## methylated amorphous SiO2 (a model of SiOCH), with 2.8 Si-CH3 and 1.4 OH per nm², reaction O-H* + SiH3Me → O-SiH2Me* + H2 (SiH3Me = methylsilane), 1.45 nm² cell, gas at 10 Pa
transition-state theory on rev-vdW-DF2//r2SCAN+rVV10 results
remark: this method missed its lab check on sticking probabilities; one patch of a glass that a learned potential made; the slab may have a lower form
Arrhenius activation energy at 250 °C, relative to the adsorbed state: 1.52 eV
common logarithm of the forward reaction rate coefficient (per second, from the adsorbed state) at 250 °C: -3.4
log10 of the reverse rate constant in s⁻¹ at 250 °C: -12.7
log10 of the reactive uptake coefficient at 250 °C: -15.4